Hg3AsPCl2 [P1] by vdW-DF-C09 (remark: doubtful: it includes the strain energy of another functional's geometry) → alloy formation enthalpy from the P-1 parent compounds Hg3As2Cl2 and Hg3P2Cl2 5.255 meV atom⁻¹